We ran r2SCAN on VFeIrNi [Pmmm] (+0.5% biaxial strain in the (001) plane) (remark: doubtful) and found that its net spin moment is 0.44 Bohr magnetons per atom.

We ran HSE06 on Sr2CaPBi [P4/mmm, no. 123] (at 6 GPa) and found that its length of lattice vector a is 5.499 Å, its lattice parameter c is 5.202 Å, its density ρ is 4.806 g/cm^3, its average nearest-neighbour interatomic distance is 2.897 Å, its shortest Ca nearest-neighbour distance is 2.601 Å and its distance from Ca to its farthest first-shell neighbor is 2.601 Å.

When CdMg4SeTe4 [Imm2] is calculated with HSE06, the calculated band gap is 2.65 eV.

We ran optB88-vdW on CdI2-type HfSe2 (+3% uniaxial strain along [0001], other dimensions held) and found that its electron effective mass m* is 0.47 m_0.

When PtCo4Ti [F-43m, no. 216] is calculated with vdW-DF-C09, the net spin moment is 0.89 Bohr magnetons per atom.

When Co4PtNi [P-6m2] is calculated with MS-B86bl, the formation energy from the elements is -0.02 eV atom⁻¹.

When Fe2CuNb3 [P4/mmm, no. 123] is calculated with PBEsol (remark: doubtful: it relaxed to a cell whose proportions differ from the given one's by over 8%), the density of states within about 0.2 eV of the Fermi energy is 1.029 states/eV per atom, the spin polarization ratio near the Fermi energy is 32.68 % and the maximum site-projected spin moment is 0.994 Bohr magnetons.

When AlCdH5 [Immm, no. 71] is calculated with HSE12, the calculated band gap is 1.00 eV.

When Pd2CuSn4 [R-3m] (+1% biaxial strain in the (11-20) plane) is calculated with HSE06, the calculated band gap is 0.00 eV.

We ran OFR2 on Mo5TaTi2 [I4/mmm, no. 139] and found that its density of states within about 0.4 eV of the Fermi energy is 1.081 states/eV per atom.

We ran r²SCAN+SOC on VCrPt6 [P4/mmm] and found that its net spin moment is 0.53 Bohr magnetons per atom.

We ran AK13 on TiInCu2LiSe4 [P-42m, no. 111] and found that its calculated band gap is 1.58 eV.

We ran PBEsol on ZnAl2B6 [P6/mmm] (P6/mmm order with 42% unlike pairs) and found that its formation energy from the elements is 0.03 eV atom⁻¹.

When Bi2CuAgBa [P4/nmm, no. 129] (on the lattice of BaAgCuSb2) is calculated with r²SCAN+rVV10+SOC, the density of states within about 0.2 eV of the Fermi energy is 0.300 states/eV per atom.

When BeTe [P42/mnm, no. 136] is calculated with HSE06, the calculated smallest direct gap is 2.954 eV. In the lab, BeTe (F-43m) shows a smallest direct gap of 4.1 eV (298 K).

We ran HSEsol on CdV5C2 [Immm, no. 71] and found that its density of states within about 0.2 eV of the Fermi energy is 0.380 states/eV per atom.